Zn3SSe2 (P3m1) by DFT-PBEsol -> hole eff. mass (directional harmonic avg.) 0.319 m_e